Calculated properties

formula; symmetry; functional; remark; result
Li4Zr3S8; R-3m, no. 166; r2SCAN; without LO-TO splitting; top zone-centre optical mode 459 cm-1
MgCd7Te8; F-43m; a fit to the RPA's screening (on r²SCAN's bands); -; reciprocal screening length 1.12 Å⁻¹